Simulation summary

Task: estimate the r²SCAN with half a core hole result for an O atom (neighbours Ga at 1.87 Å (which has 4 O), In at 2.02 Å (4 O), Zn at 2.17 Å (4 O); 1.84 Å from the defect) at an O vacancy (charge +2; the missing O was bonded to 1 In, 2 Ga and 1 Zn; nearest metals Ga at 1.9 Å, Ga at 2.0 Å, Zn at 2.1 Å, In at 2.5 Å and Zn at 3.7 Å) in low-density amorphous structure of InGaZnO$_4$ at 5.24 grams per cubic centimetre (1 eV broadening, energies calibrated against the measured ZnO peak) (remark: not checked against measurements; a learned potential made the glass; includes a lasting rearrangement of the glass).
Answer: peak cross-section of the O K-edge absorption (1st of 3 peaks) 0.85 Mb, peak cross-section of the O K-edge absorption (2nd of 3 peaks) 0.80 Mb and peak cross-section of the O K-edge absorption (3rd of 3 peaks) 0.79 Mb